Simulation summary

r²SCAN ΔSCF on r²SCAN+rVV10 geometries run on OH-terminated amorphous InGaZnO4 (6.9 OH nm⁻²), surface Zn atom (bonded to 3 O, and to Cl of the adsorbate; 0.9 Å below the adsorbate-free surface's top heavy atom) beside intact adsorbed TaCl5, coverage 0.86 per nm² (remark: its lab check passed, but had no case like this; one small patch, and a learned potential made the glass; the surface is metastable, as it has a lower form; its calibration, in a metal, may not carry over; at best metastable, as a reacted form is lower; a bond of the surface opens) finished: core-level Zn 2p3/2 binding energy (from the vacuum level of the adsorbate-free surface, calibrated to one measured line) = 1026.30 eV
ωB97M-V//r²SCAN+rVV10 run on α-cristobalite SiO2(101) with 4.9 single silanols per nm², reaction O-Hf(NEtMe)3* + AcOH → O-Hf(NEtMe)2(OAc)* + HNEtMe (co-reactant's ligand exchange; following O-H* + Hf(NEtMe)4 → O-Hf(NEtMe)3* + HNEtMe; the grafted Hf is bonded to one O and one OH of the surface), 1.63 nm² cell (remark: not checked against measurements; other bonds change too) finished: reaction energy (from the separated reactants to the separated products) = -2.07 eV, reaction energy (from the separated reactants to the adsorbed products, before desorption) = -1.80 eV